Simulation summary

Sr3Al3Si2SbO14 (No. 150), (0001) plane strained biaxially by +0.75%; DFT (PBEsol); theoretical direct gap E_g,dir: 4.090 eV
Te2Se (P63mc), -1.5% uniaxial strain along [0001]; revM11; theoretical direct gap E_g,dir: 4.294 eV
Mg5ZnSe3Te3 (P3m1), -0.75% biaxial strain in the (11-20) plane; TPSSh; theoretical direct gap E_g,dir: 2.508 eV
ScAgSe2 (P3m1); GW (G0W0@r2SCAN); theoretical direct gap E_g,dir: 2.619 eV